First-principles data

formula	space group	system	theory	remark	result
GaAs	-	Zn_Ga–Te_As complex, most stable geometry for each charge state	r²SCAN	-	lowest principal value of the elastic dipole (positive if it expands the crystal) (charge 0) 4.6 eV; middle principal value of the elastic dipole (positive if it expands the crystal) (charge 0) 5.2 eV; highest principal value of the elastic dipole (positive if it expands the crystal) (charge 0) 5.2 eV
diamond cubic Si	Fd-3m	Se on Si's site next to Te on Si's site, in its lowest form at each charge	r²SCAN	-	transition level above valence band (+2/+1) 0.42 eV; pressure coefficient of the transition level's height above the valence band (+2/+1) -8 meV/GPa; pressure coefficient of the transition level's depth below the conduction band (+2/+1) -10 meV/GPa
ordered Hf0.5Zr0.5O2	Pc	W_Hf–Si_Hf complex, polar orthorhombic phase, Hf and Zr in alternate (001) planes, charge +1, spin 1/2, about C1 symmetry, nucleus: O with 1 W at 2.04 Å, 2 Zr at 2.17 to 2.26 Å and 1 Hf at 2.30 Å, 2.04 Å from the atom with the most spin	HSE	-	principal ¹⁷O hyperfine value (smallest in size) 5.30 MHz; principal ¹⁷O hyperfine value (middle in size) 6.38 MHz; principal ¹⁷O hyperfine value (largest in size) -10.6 MHz; core-polarization part of the isotropic ¹⁷O hyperfine coupling 2.55 MHz
antiparallel bilayer of Sb2Te3 sliding from AbCaB CbAcB to AbCaB AcBaC stacking	-	bottom-up stacking notation, uppercase anions	optB86b-vdW	not checked against measurements	lattice constant (fixed at the lone layer's) 4.267 Å; change in the electrostatic potential step (vacuum above minus below) -112.1 mV; switchable 2D polarization (half the magnitude of the change in the vertical dipole per area) 0.496 pC/m; 2D elastic constant C11 of one layer 60.8 N/m; 2D elastic constant C12 of one layer 15.9 N/m
Sc substituting for Al at the coincidence interface of Al3Sc(111) with N-terminated wurtzite AlN(000-1)	-	one antisite atom per 1.16 nm², matched at 4:13 surface cells, rotated by 13.9°, AlN strained by 3.2% and 3.2%	RPBE	the same calculation in r2SCAN missed its lab check; an idealized interface, with no sites tried inside the AlN; the conductor would break within itself first; the fracture surfaces are metastable; includes a transfer of charge that parted faces wouldn't have	Rice-Wang change in the work of separation per antisite atom (negative if embrittling) (antisite atom on the AlN fracture surface) -3.99 eV
gas-phase HfF4···In(CH3)3 adduct formed prior to ligand exchange to Hf(CH3)F3 and In(CH3)2F	-	in the singlet electronic state	ωB97X-D3(BJ)	-	In-F distance (bond that the reaction forms) 2.29 Å; In-F Mayer bond order (bond that the reaction forms) 0.20
the sublimation 1/2 Al2(C6H14NO)2(Me)4(s) → AlC8H20NO(g) (C6H14NO has SMILES CC(C)N([O-])C(C)C)	-	molecular crystal, space group P-1, 1 formula unit per primitive cell	r2SCAN+rVV10//rev-vdW-DF2	the same calculation in rev-vdW-DF2 missed its lab check on differences between like compounds	static sublimation energy (no vibrations) 155.3 kJ/mol; sublimation enthalpy at 298 K 150.3 kJ/mol
amorphous Ga-Zn oxide (Ga:Zn = 1:1)	-	O atom (neighbours Ga at 1.91 Å (which has 4 O), Ga at 1.92 Å (4 O), Ga at 1.98 Å (4 O); 2.19 Å from the defect) at an O vacancy (charge +2; the missing O was bonded to 3 Ga; nearest metals Ga at 1.8 Å, Ga at 1.8 Å, Ga at 2.3 Å, Zn at 3.3 Å and Zn at 3.4 Å)	r2SCAN ΔSCF	not checked against measurements; a learned potential made the glass; includes a lasting rearrangement of the glass; without the cell's charged background, about 0.2 eV higher per unit of positive charge	core-level O 1s binding-energy shift (relative to its element's mean in the defect-free film) 1.11 eV
cubic BAs	-	point defect Mn_B, total spin moment of 4 μB in the 0 charge state and 5 μB in the -1 charge state	HISS	this method missed its lab check	transition level above valence band (0/-1) 0.51 eV; transition level below conduction band (0/-1) 1.63 eV
amorphous ternary oxide containing indium and zinc in a mole ratio of 5 to 1	-	O atom (bonded to 3 In; 3.33 Å from the defect) at interstitial H (charge -1; as a hydroxyl; nearest metals Zn at 2.3 Å, Zn at 2.6 Å, In at 2.7 Å, In at 2.7 Å and In at 3.0 Å)	r²SCAN	not checked against measurements; a learned potential made the glass; it may ionize in a larger cell; metals trap two of the electrons, and in HSE06 such forms are almost never as stable as charge +1; includes a lasting rearrangement of the glass; without the cell's charged background, about 0.2 eV higher per unit of positive charge; with the core hole its sign may differ	initial-state O 1s binding-energy shift (relative to its element's mean in the defect-free film) -0.38 eV; initial-state O 1s binding-energy shift (relative to the same atom without the defect) -0.07 eV
SiH3CH3 adsorbed on the Si-terminated Mo3Si(110) surface precovered with 8.9 Si atoms/nm²	-	lateral cell area: 1.35 nm²	rev-vdW-DF2	-	net Bader charge on the adsorbate -0.03 e; work function change on adsorption -0.04 eV; highest harmonic wavenumber of the adsorbate 3018 cm-1
monoclinic HfO2	P21/c	Zr_Hf–Ti_Hf complex, charge +1, spin 1/2, about C1 symmetry, nucleus: Zr with 7 O at 2.03 to 2.24 Å, part of the defect, 2.24 Å from the atom with the most spin	r2SCAN on HSE06 geometries	-	net spin on the atom (in its Voronoi cell) -0.013 electrons
diamond (Fd-3m) with Sb on 0.781% of the C sites (1.4×10²¹ cm⁻³)	-	periodic array of neutral dopants, at the undoped r2SCAN lattice, no spin-orbit coupling	LAK on r2SCAN geometries	not checked against measurements	band velocity relative to the undoped band's (corrected for the array's band folding, at the Fermi surface) 0.99; spectral weight kept by the unfolded band (at the Fermi surface) 82 %; share of the band on Sb (at the Fermi surface) 7.2 %; share of the band on the replaced atom before doping (at the Fermi surface) 0.8 %
the aqueous cleavage of the Si-C bond of SiH-CH2 at a corner of the cage Si4(CH2)6, whose other corners bear H (a cluster model of SiC) by HF	-	3 further explicit waters, etchant at 1 mol/L, direct path with no adduct	ωB97M-V/C-PCM//B3LYP-D4	this method missed its lab check	Gibbs energy barrier at 25 °C (largest rise from the reactants or any minimum reached first) 204.2 kJ/mol; log10 of the Eyring rate per bond in s⁻¹ (25 °C, 1 mol/L of etchant) -23.0
one hydrogen atom incorporated on the tungsten sublattice of tetragonal WSi2 at 5.1 Å below the silicon-terminated (112) face	-	H at the side of the vacancy, vacancy formation included	RPBE on rescaled rev-vdW-DF2 geometries	the same calculation in rev-vdW-DF2 missed its lab check on pure metals	substitution energy (H taken from gaseous ½ H2, W returned to solid W) 3.37 eV
a single In adatom on bare MgO(100)	-	-	r2SCAN+rVV10	-	distance to the nearest O atom (at its lowest site) 2.39 Å; height above the clean surface's outermost atom (at its lowest site) 2.48 Å; Bader charge (at its lowest site) -0.04 e; magnitude of its Hirshfeld spin moment (at its lowest site) 0.65 μB